Simulation summary

Formula	Functional	Work of separation [J/m²]	Shortest distance across [Å]	Interface dipole [eV]
AlInP2(100) [zincblende (110)] covered by AgInS2(110)	r2SCAN+rVV10	1.70	2.28	0.04